Crystal & Symmetry & System & Theory & Remark & Result \\
\hline
CaSeO3 (calcium selenite) & P21/c & mobile holes (h⁺) & r²SCAN with spin–orbit coupling & - & 300 K Seebeck coefficient when doped to 1e+18 carriers per cubic centimeter 760 uV/K; 300 K Seebeck coefficient when doped to 1e+19 carriers per cubic centimeter 562 uV/K; 300 K Seebeck coefficient when doped to 1e+20 carriers per cubic centimeter 364 uV/K; 300 K Seebeck coefficient when doped to 1e+21 carriers per cubic centimeter 172 uV/K \\
K4ZnP2 & R-3m & CB electrons & r²SCAN with spin–orbit coupling & - & 300 K Seebeck coefficient when doped to 1e+18 carriers per cubic centimeter -340 uV/K; 300 K Seebeck coefficient when doped to 1e+19 carriers per cubic centimeter -158 uV/K; 300 K Seebeck coefficient when doped to 1e+20 carriers per cubic centimeter -44 uV/K \\
La3SiN4F & Pnma & mobile holes (h⁺) & r²SCAN with spin–orbit coupling & - & 300 K Seebeck coefficient when doped to 1e+18 carriers per cubic centimeter 661 uV/K; 300 K Seebeck coefficient when doped to 1e+19 carriers per cubic centimeter 462 uV/K; 300 K Seebeck coefficient when doped to 1e+20 carriers per cubic centimeter 265 uV/K; 300 K Seebeck coefficient when doped to 1e+21 carriers per cubic centimeter 79 uV/K \\
Na2SrP4O12 & P4/nbm & CB electrons & HSE06 with spin–orbit coupling & - & 300 K Seebeck coefficient when doped to 1e+18 carriers per cubic centimeter -404 uV/K; 300 K Seebeck coefficient when doped to 1e+19 carriers per cubic centimeter -214 uV/K; 300 K Seebeck coefficient when doped to 1e+20 carriers per cubic centimeter -68 uV/K \\
La2Si2O7 (lanthanum pyrosilicate) & C2/m & CB electrons & r²SCAN with spin–orbit coupling & - & 300 K Seebeck coefficient when doped to 1e+18 carriers per cubic centimeter -449 uV/K; 300 K Seebeck coefficient when doped to 1e+19 carriers per cubic centimeter -255 uV/K; 300 K Seebeck coefficient when doped to 1e+20 carriers per cubic centimeter -95 uV/K; 300 K Seebeck coefficient when doped to 1e+21 carriers per cubic centimeter -33 uV/K \\
Ba2ZnO3 & C2/c & mobile holes (h⁺) & HSE06 with spin–orbit coupling & - & 300 K Seebeck coefficient when doped to 1e+18 carriers per cubic centimeter 707 uV/K; 300 K Seebeck coefficient when doped to 1e+19 carriers per cubic centimeter 509 uV/K; 300 K Seebeck coefficient when doped to 1e+20 carriers per cubic centimeter 312 uV/K; 300 K Seebeck coefficient when doped to 1e+21 carriers per cubic centimeter 124 uV/K \\
SbAsSe3 & P21/m & mobile holes (h⁺) & r²SCAN with spin–orbit coupling & The undoped crystal's own electrons and holes change the coefficient by 10 μV/K or more up to 10¹⁹ per cm³ at 600 K and up to 10²⁰ at 900 K, and the second set's often at heavier doping and lower temperature too. Those values, of which some even have their sign reversed, hang on the gap, and on giving electrons and holes the same relaxation time. r2SCAN usually makes a gap too narrow. HSE06 gives these bands a gap of 0.54 eV & 300 K Seebeck coefficient when doped to 1e+18 carriers per cubic centimeter 583 uV/K; 300 K Seebeck coefficient when doped to 1e+19 carriers per cubic centimeter 390 uV/K; 300 K Seebeck coefficient when doped to 1e+20 carriers per cubic centimeter 199 uV/K; 300 K Seebeck coefficient when doped to 1e+21 carriers per cubic centimeter 56 uV/K \\
Y2Ge2O7 (yttrium digermanate) & P43212 & CB electrons & r²SCAN with spin–orbit coupling & - & 300 K Seebeck coefficient when doped to 1e+18 carriers per cubic centimeter -398 uV/K; 300 K Seebeck coefficient when doped to 1e+19 carriers per cubic centimeter -208 uV/K; 300 K Seebeck coefficient when doped to 1e+20 carriers per cubic centimeter -66 uV/K \\
ZrSn2Se4 & Pbam & CB electrons & r²SCAN with spin–orbit coupling & The undoped crystal's own electrons and holes change the coefficient by 10 μV/K or more up to 10¹⁸ per cm³ at 600 K and up to 10¹⁹ at 900 K, and the second set's often at heavier doping and lower temperature too. Those values hang on the gap, and on giving electrons and holes the same relaxation time. r2SCAN usually makes a gap too narrow. HSE06 gives these bands a gap of 0.99 eV & 300 K Seebeck coefficient when doped to 1e+18 carriers per cubic centimeter -608 uV/K; 300 K Seebeck coefficient when doped to 1e+19 carriers per cubic centimeter -410 uV/K; 300 K Seebeck coefficient when doped to 1e+20 carriers per cubic centimeter -218 uV/K; 300 K Seebeck coefficient when doped to 1e+21 carriers per cubic centimeter -36 uV/K \\
YBiO4 & C2/c & CB electrons & HSE06 with spin–orbit coupling & - & 300 K Seebeck coefficient when doped to 1e+18 carriers per cubic centimeter -372 uV/K; 300 K Seebeck coefficient when doped to 1e+19 carriers per cubic centimeter -184 uV/K; 300 K Seebeck coefficient when doped to 1e+20 carriers per cubic centimeter -56 uV/K \\
rhombohedral LaOF & R-3m & electrons & HSE06 with spin–orbit coupling & - & 300 K Seebeck coefficient when doped to 1e+18 carriers per cubic centimeter -654 uV/K; 300 K Seebeck coefficient when doped to 1e+19 carriers per cubic centimeter -456 uV/K; 300 K Seebeck coefficient when doped to 1e+20 carriers per cubic centimeter -258 uV/K; 300 K Seebeck coefficient when doped to 1e+21 carriers per cubic centimeter -73 uV/K \\
MgGeF6 (magnesium hexafluorogermanate) & Fm-3m & CB electrons & r²SCAN with spin–orbit coupling & - & 300 K Seebeck coefficient when doped to 1e+18 carriers per cubic centimeter -428 uV/K; 300 K Seebeck coefficient when doped to 1e+19 carriers per cubic centimeter -235 uV/K; 300 K Seebeck coefficient when doped to 1e+20 carriers per cubic centimeter -81 uV/K \\
LaInSe2 & Amm2 & mobile holes (h⁺) & r²SCAN with spin–orbit coupling & The undoped crystal's own electrons and holes change the coefficient by 10 μV/K or more up to 10¹⁸ per cm³ at 300 K, up to 10¹⁹ at 600 K and up to 10²⁰ at 900 K, and the second set's often at heavier doping and lower temperature too. Those values hang on the gap, and on giving electrons and holes the same relaxation time. r2SCAN usually makes a gap too narrow. HSE06 gives these bands a gap of 0.32 eV & 300 K Seebeck coefficient when doped to 1e+18 carriers per cubic centimeter 305 uV/K; 300 K Seebeck coefficient when doped to 1e+19 carriers per cubic centimeter 205 uV/K; 300 K Seebeck coefficient when doped to 1e+20 carriers per cubic centimeter 71 uV/K \\
hexagonal dysprosium sesquioxide & - & CB electrons & r²SCAN with spin–orbit coupling & - & 300 K Seebeck coefficient when doped to 1e+18 carriers per cubic centimeter -521 uV/K; 300 K Seebeck coefficient when doped to 1e+19 carriers per cubic centimeter -325 uV/K; 300 K Seebeck coefficient when doped to 1e+20 carriers per cubic centimeter -145 uV/K; 300 K Seebeck coefficient when doped to 1e+21 carriers per cubic centimeter -46 uV/K \\
BaLa2O4 & Pnma & electrons & r²SCAN with spin–orbit coupling & - & 300 K Seebeck coefficient when doped to 1e+18 carriers per cubic centimeter -484 uV/K; 300 K Seebeck coefficient when doped to 1e+19 carriers per cubic centimeter -288 uV/K; 300 K Seebeck coefficient when doped to 1e+20 carriers per cubic centimeter -119 uV/K; 300 K Seebeck coefficient when doped to 1e+21 carriers per cubic centimeter -24 uV/K \\
YbMgGa4 & P-6m2 & electrons & r²SCAN with spin–orbit coupling & The undoped crystal's own electrons and holes change the coefficient by 10 μV/K or more up to 10²¹ per cm³ at 300 K, up to 10²¹ at 600 K and up to 10²¹ at 900 K, and the second set's often at heavier doping and lower temperature too. Those values hang on the overlap, and on giving electrons and holes the same relaxation time. r2SCAN can close a real gap. HSE06 gives these bands no gap & 300 K Seebeck coefficient when doped to 1e+18 carriers per cubic centimeter -32 uV/K; 300 K Seebeck coefficient when doped to 1e+19 carriers per cubic centimeter -32 uV/K; 300 K Seebeck coefficient when doped to 1e+20 carriers per cubic centimeter -32 uV/K; 300 K Seebeck coefficient when doped to 1e+21 carriers per cubic centimeter -27 uV/K \\